First-principles data

Formula & Symmetry & Functional & Result \\
\hline
NiBaGe & C2/m & r²SCAN & Ni–Ge nearest-neighbor distance 2.31 Å; Ba–Ni nearest-neighbor distance 3.11 Å \\
Pt$_2$ScSi$_3$ & C2/m & r²SCAN & distance between nearest silicon atoms 2.29 Å; Pt–Si nearest-neighbor distance 2.37 Å; Sc–Si nearest-neighbor distance 2.80 Å \\